Formula & Space group & Theory & Cell volume per atom [Å³ per atom] \\
\hline
B1 N2 Na2 Rb1 & I4/mmm, #139 & HSE06 & 15.9 \\